ordered Mg0.25Cd0.75Se [P-43m], neutral cadmium vacancy, Cd-rich chemical potentials / r2SCAN+rVV10 / ΔM_tot 0.0 μ_B
Co2V2O7 [P21/c], neutral O vacancy, site 4e at 0.32 0.63 0.65, O-rich / r2SCAN+U / ΔM_tot 2 μ_B